First-principles data

conversion of adsorbed (CH3)3CNH2 and adsorbed oxygen into adsorbed CH3C(CH2)(CH3)NH2 and adsorbed OH on Ru(0001) by optB88-vdW//rev-vdW-DF2 (remark: not checked against measurements) → reaction energy (each species adsorbed separately) 0.54 eV
surface reaction Al(CH3)3(ads) + MoF6(ads) → Al(CH3)3F(ads) + MoF5(ads) on Mo(110) by rev-vdW-DF2 (remark: this method puts whole depositions too far uphill; an adsorbed state has a lower form, perhaps behind a barrier) → reaction energy (each species adsorbed separately) -1.72 eV